DFT results

[r2SCAN+rVV10] polar orthorhombic (Pca21) HfO2 with Y on 6.25% of the cation sites and Ta on 6.25% of the cation sites, clamped to the polar phase's (001) plane at -2% biaxial strain, in its own lowest orientation, one quasi-random Hf28Y2Ta2O64 cell: CN_eff(Y) = 6.8, average first-shell bond length of Y = 2.254 Å, CN_eff(Hf) = 6.7, average first-shell bond length of Hf = 2.130 Å, CN_eff(Ta) = 6.6, average first-shell bond length of Ta = 2.044 Å
[r2SCAN+rVV10] tetragonal polymorph of HfO2 (P42/nmc) with 3.12% of its cation sites taken by Y and 3.12% by P, no applied stress, one SQS realization with cell contents Hf30YPO64: CN_eff(Y) = 7.8, average first-shell bond length of Y = 2.310 Å, CN_eff(Hf) = 6.5, average first-shell bond length of Hf = 2.127 Å, CN_eff(P) = 4.0, average first-shell bond length of P = 1.561 Å